We ran rev-vdW-DF2 on free-standing monolayer BiOCl (remark: such values missed their lab check) and found that its energy of the top of the valence band, referenced to the vacuum level is -7.66 eV.

We ran DFT-r2SCAN on an O atom (bonded to 2 Ga; to 1 In and 2 Ga without the defect; 2.47 Å from the defect) at an O vacancy (charge 0; the missing O was bonded to 1 In and 2 Ga; nearest metals Ga at 2.0 Å, In at 2.0 Å, Ga at 2.7 Å, Ga at 3.2 Å and In at 3.5 Å) in a-InGaO (In:Ga = 3:1) (remark: such values missed their lab check; a learned potential made the glass) and found that its NQCC C_Q for ¹⁷O is -4.57 MHz and its quadrupolar asymmetry parameter η_Q is 0.53.

When layer of N adatoms on the (0001) surface of Co (surface cell area 0.85 nm²) is calculated with optB88-vdW//rev-vdW-DF2 (remark: not checked against measurements), the ΔE_f per adsorbate at 1.2 nm^-2 vs. N₂(g), mean is -0.54 eV, the ΔE_f per adsorbate at 4.7 nm^-2 vs. N₂(g), mean is -0.51 eV, the ΔE_f per adsorbate at 7.1 nm^-2 vs. N₂(g), mean is -0.35 eV, the ΔE_f per adsorbate at 9.4 nm^-2 vs. N₂(g), mean is -0.23 eV, the ΔE_f per adsorbate at 10.6 nm^-2 vs. N₂(g), mean is -0.09 eV and the ΔE_f per adsorbate at 11.8 nm^-2 vs. N₂(g), mean is 0.01 eV.

We ran harmonic transition-state theory on RPBE//rev-vdW-DF2 on the surface reaction OSiO_ads → SiO_ads + O_ads on CoAl(110), Al/Co termination and found that its log10 k_fwd (s⁻¹) at 200 °C is 5.0, its log10 k_fwd (s⁻¹) at 300 °C is 6.4, its log10 k_fwd (s⁻¹) at 400 °C is 7.3 and its log10 of the reverse rate constant in s⁻¹ at 300 °C, per site at unit coverages is 10.2.

We ran HSE06 on r²SCAN geometries on an O atom (bonded to 4 In; 2.86 Å from the defect) at interstitial H (charge -1; as a hydroxyl; nearest metals In at 2.4 Å, In at 2.5 Å, In at 2.6 Å, In at 2.8 Å and In at 3.1 Å) in amorphous form of In₂O₃ (remark: such values missed their lab check; a learned potential made the glass; the structure isn't a minimum in HSE06; metals trap two of the electrons, and in HSE06 such forms are almost never as stable as charge +1; includes a lasting rearrangement of the glass) and found that its NQCC C_Q for ¹⁷O is 2.03 MHz.

When a shorted FeCAP made of (001)-oriented Pca21 HfO₂ and Pd(111) electrodes (single-domain film of 8 cation layers, sharp interfaces, fcc Pd electrodes strained to the film lattice, P relative to cubic fluorite) is calculated with TASK on r²SCAN+rVV10 geometries (remark: the same calculation in r2SCAN+rVV10 missed its lab check; the electrode is strained by up to 5.3%; an electrode reconstructed; includes any change in the interface's bonding), the n-type Schottky barrier for P away from the electrode relative to P toward it is -0.45 eV.

We ran r²SCAN+rVV10 on Cd-substituted m-phase Hf₀.₅Zr₀.₅O₂ (P21/c) with a Cd cation fraction of 9.38% and a compensating O-vacancy fraction of 4.69% (unstressed, disorder represented by a single Zr₁₅Hf₁₄Cd₃O₆₁ quasirandom cell) and found that its mean Born effective charge on Cd atoms is 2.48 e, its mean Born effective charge on Hf atoms is 5.10 e, its mean Born effective charge on Zr atoms is 5.20 e and its mean Born effective charge on O atoms is -2.57 e.

We ran DFT-PBEsol on the band of the symmetric N-H stretch of weakly hydrogen-bonded NH2 bonded to Si (one mode per cell) at the reacting site after the step N-MoCl4* + NH3 → N-MoCl3(NH2)* + HCl (earlier: MoCl5 binds at N-H and loses Cl as HCl; one surface proton had also moved) on β-Si₃N₄(0001) surface terminated with 6.0 NH₂ and 6.0 NH per nm² (cell area 1.5 nm²) (remark: the product may have lower forms) and found that its average length of the stretching bonds is 1.025 Å.

We ran harmonic transition-state theory on RPBE//rev-vdW-DF2 on MoI₄* + H* → MoI₃* + HI* on Si-terminated Mo₃Si(110) (remark: the barrier may be too low, as DFT didn't follow the whole path) and found that its log10 of the forward rate constant in s⁻¹ at 200 °C, per site at unit coverages is 1.9, its log10 of the forward rate constant in s⁻¹ at 300 °C, per site at unit coverages is 4.2, its log10 of the forward rate constant in s⁻¹ at 400 °C, per site at unit coverages is 5.8 and its log10 of the reverse rate constant in s⁻¹ at 300 °C, per site at unit coverages is 3.7.

When a Ga atom (with a share of the trapped electrons; neighbours O at 1.88, 1.90 and 1.94 Å; nearest metal Ga at 2.41 Å; 4.46 Å from the defect) at interstitial H (charge -1; as a hydroxyl; nearest metals Ga at 2.4 Å, Ga at 2.5 Å, Zn at 2.5 Å, Ga at 2.7 Å and Ga at 2.9 Å) in amorphous Ga-Zn oxide (Ga:Zn = 1:1) is calculated with LAK on r²SCAN geometries (remark: such values missed their lab check; a learned potential made the glass; metals trap two of the electrons, and in HSE06 such forms are almost never as stable as charge +1; includes a lasting rearrangement of the glass), the C_Q(⁷¹Ga) is -22.1 MHz and the quadrupolar asymmetry parameter η_Q is 0.43.

When the cleavage of the Ge–Si bond by aqueous OH⁻ in the Ge(SiH₃)F₂-SiH₃ cluster model of SiGe (extra explicit waters: 3, etchant: 1 M, mechanism: associative) is calculated with ωB97M-V/C-PCM//B3LYP-D4 (remark: this method missed its lab check; ωB97M-V's barriers for Ge and SiGe are far above those from measured etch rates), the ΔG‡(25 °C, largest rise from reactants or any earlier minimum) is 117.9 kJ mol⁻¹ and the per-bond log10 TST rate (rate in s⁻¹) for 1 M etchant at T = 25 °C is -7.9.

When the band of the antisymmetric Mo-Cl stretch of Cl bonded to Mo (the higher in wavenumber of 2 such; one mode per cell) at the reacting site after the step Si-H* + MoCl5 → Si-MoCl4* + HCl on hydrogen-terminated silicon (100)-(2×1) with one hydrogen atom at each end of every dimer (cell area 1.2 nm²) is calculated with r²SCAN+rVV10 (remark: the product may have lower forms), the average length of the stretching bonds is 2.245 Å and the Cartesian interatomic force constant along the bond is 13.7 eV/Å².

When Ti on Ge's site in diamond-cubic Ge (space group Fd-3m) (in its lowest form at each charge) is calculated with DFT-HSE06, the one third of the trace of the isotropic elastic dipole tensor, Tr(P)/3, in the 0 charge state (positive if the defect expands the lattice) is 3.3 eV.

When CH3COOH/MgO(100) (clean surface) (coverage 0.71 per nm², reacted: split into C2H3O2 (on Mg) and H (on O), 1 O-H bond opened) is calculated with ωB97M-V//r²SCAN+rVV10 (remark: other products may be lower), the E_ads for reactive adsorption from the gas phase (negative if exothermic) is -1.57 eV.

When the [Cu(C₂H₃N₃)(H₂O)₅]²⁺ complex in water (octahedral, doublet, ligand bound by 1 ring N, protonated at ring N; ligand, in any protonation state: 1,2,4-triazole) is calculated with ωB97M-V/SMD//B3LYP-D4 with no outer waters, the Wiberg bond index (WBI) for Cu–N(ligand ring) is 0.27, the lowest Cu–O(H2O) WBI is 0.07 and the largest Cu–O(water) Wiberg bond index is 0.17.

When calcium- and titanium-codoped wurtzite GaN, with 25% and 25% of cation sites occupied, respectively (unstressed, disorder represented by a single Ga₂₄Ca₁₂Ti₁₂N₄₈ quasirandom cell) is calculated with DFT (LDA) (remark: not checked against measurements), the thickness-extensional coupling factor squared, k_t² is 9.9 %.